Calculated properties

Compound, Symmetry, Case, Method, First inflection of the Li K edge with a whole hole [eV], First peak of the Li K edge with a whole hole [eV], Cross-section at the first peak of the Li K edge with a whole hole [Mb], Tallest peak of the Li K edge with a whole hole [eV]
Rb2LiAlH6, R-3m, "element: Li, hole: whole", "r²SCAN, with a whole hole", 58.90, 59.40, 14.38, 59.40